Simulation summary

cubic carbon (C) in Fd-3m, O_C-O_C associate, in its lowest form at each charge / r²SCAN (remark: the spin is unsure) / lowest eigenvalue of the elastic dipole tensor in charge state 0 (positive for lattice expansion): -8.1 eV / intermediate eigenvalue of the elastic dipole tensor in charge state 0 (positive for lattice expansion): 18.3 eV / largest principal value of the elastic dipole tensor in charge state 0 (positive for lattice expansion): 41.7 eV
amorphous InGaZnO4 (cooled at 270 K/ps), O atom (bonded to 1 In, 1 Ga and 1 Zn; 3.28 Å from the defect) at an O vacancy (charge +2; the missing O was bonded to 2 In and 1 Ga; nearest metals In at 2.6 Å, In at 2.6 Å, Zn at 2.8 Å, In at 2.9 Å and Ga at 3.1 Å) / r²SCAN (remark: not checked against measurements; a learned potential made the glass; without the cell's charged background, about 0.2 eV higher per unit of positive charge; with the core hole its sign may differ) / initial-state O 1s core-level shift (CLS) from the mean O binding energy in the defect-free film: 0.25 eV / O 1s binding energy shift in the initial-state approximation, relative to the same atom without the defect: 0.43 eV
adsorbed Al(CH3CH(CH2)CH3)Cl2 on the mixed Al–Rh-terminated (110) facet of RhAl / r²SCAN+rVV10//rev-vdW-DF2 (remark: the same calculation in rev-vdW-DF2 missed its lab check on binding energies) / harmonic Gibbs free energy of adsorption at 10 Pa and 200 °C: -0.88 eV / harmonic Gibbs free energy of adsorption at 10 Pa and 300 °C: -0.59 eV / harmonic Gibbs free energy of adsorption at 10 Pa and 400 °C: -0.31 eV
CH3CHOH adsorbed on the Mo(110) surface precovered with 10.7 × 10^14 F atoms/cm², 1.12 nm² cell / RPBE//rev-vdW-DF2 (remark: the same calculation in rev-vdW-DF2 missed its lab check on clean surfaces; the layer rearranges into a higher form than its reference, and a lower one may exist; the layer has a lower arrangement that the search missed) / formation energy E_f with respect to gaseous CH4, H2O and H2: 2.49 eV / change in adsorbate binding energy from the clean surface (positive = weakened, negative = strengthened): 0.35 eV
tetragonal (P42/nmc) phase of ZrO2 doped with Ga on 6.25% of cation sites, with 1.56% of the O sites vacant for charge compensation, stress-free, one quasi-random Zr30Ga2O63 cell / HSE06 (remark: not checked against measurements) / calculated band gap (counting any defect levels): 5.54 eV
regular Si-Si bond with added 2 H near the interface of SiO2 on Si(001) (model 2), 1.9 Å into the Si from interface 1 / HISS (remark: one site in one model; one charge is only metastable; the defect moves or rebonds away from this site; the same calculation in HSE06 missed its lab check) / E(+2/0) − EV, with EV of Si: -0.66 eV / E(+1/0) − EV, with EV of Si: -1.70 eV
the gas-phase reaction MoCpEt(CO)3 + NH3 → MoCp(NH2)(CO)3 + C2H6 / r²SCAN-D4//PBE0-D3(BJ) (remark: not checked against measurements; the barrier from the reactants' complex may be much higher) / Δ‡H (one step, 298 K, from separated reactants): 206.7 kJ/mol
the gas-phase reaction SnH3(iBu) → SnH2 + isobutane / PBE0-D3(BJ) / imaginary frequency of the transition state (absolute value): 1099 cm-1 / breaking Sn-H bond length in the transition state: 1.701 Å / breaking Sn-C bond length in the transition state: 2.498 Å / r‡(C···H), forming: 1.829 Å
a-In-Zn-O (cation ratio In:Zn = 1:5), Zn atom (with a share of the trapped electrons; neighbours O at 1.92, 1.94 and 1.98 Å; nearest metal Zn at 2.69 Å; 2.18 Å from the defect) at an O vacancy (charge 0; the missing O was bonded to 3 In and 2 Zn; nearest metals In at 1.5 Å, Zn at 2.2 Å, Zn at 2.3 Å, In at 2.6 Å and In at 2.6 Å) / HSE06 on r²SCAN geometries (remark: such values missed their lab check; a learned potential made the glass; the sign means little, as η is near 1) / ⁶⁷Zn quadrupole coupling C_Q (eQV_zz/h): 16.7 MHz / quadrupolar asymmetry parameter ηQ: 0.94
F absorbed interstitially just beneath the IrAl(110) surface with Al/Ir termination, 2.0 F atoms/nm², most stable site 2.15 to 4.3 Å deep / rev-vdW-DF2 / z(F) − z(top atoms of clean surface): -2.65 Å / d_min(F–Al): 1.85 Å / d_min(F–Ir): 2.07 Å / F Bader charge: -0.91 e
HCl adsorbed on bare monoclinic ZrO2(-111), coverage 0.75 per nm², reacted: split into Cl (on Zr) and H (on O), 1 Cl-H bond opened / rev-vdW-DF2//r²SCAN+rVV10 (remark: not checked against measurements) / reactive adsorption energy from the gas (negative if exothermic): -1.86 eV
amorphous SiO2 surface bearing 4.1 OH groups per nm², reaction BuSH → SBu* + H* (by S-H scission, opening one of the surface's Si-O bonds; BuSH = butanethiol), 1.45 nm² cell / r²SCAN+rVV10 (remark: one patch of a glass that a learned potential made; the slab has a lower form) / qB(reacting Si, TS) from Bader charge analysis: 3.26 e / qB(reacting O, TS) from Bader charge analysis: -1.55 e / qB(reacting S, TS) from Bader charge analysis: -0.55 e / qB(reacting H, TS) from Bader charge analysis: 0.41 e